Calculated properties

compound  space group  theory  mean atomic volume [Å^3/atom]
BaSrGa4O8  Imm2  DFT-r2SCAN  14.7